DFT results

According to r²SCAN, Sc4TaNb3O16 (C2, No. 5) has a median energy of optical excitations of 7.510 eV and a ΔE_mix vs. Pnc2 ScTaO4 and Pnc2 ScNbO4 of 0.469 meV/atom.
According to HSEsol, Ag2Al2SSe3 (C2, No. 5) has a median energy of optical excitations of 6.593 eV.
According to r²SCAN, Cu2HgSiSe2Te2 (Aem2) has a median energy of optical excitations of 3.379 eV.
According to r²SCAN, sinoite (disilicon dinitride oxide) has a median energy of optical excitations of 11.68 eV.
According to HLE17, Te at the Se position in TiSn3S6Se2 (R-3m, No. 166) (1 in 4) has a median energy of optical excitations of 3.255 eV.
At the PBE0-1/3 level, TeSe2O6 (P21/c, No. 14) shows a median energy of optical excitations of 8.487 eV.
At the HSE level, Li5AgO4 (C2/m, No. 12) shows a median energy of optical excitations of 6.440 eV.
At the r²SCAN level, AuAgS4 (P2/c, No. 13) (remark: doubtful: two programs disagree under PBEsol) shows a median energy of optical excitations of 2.259 eV.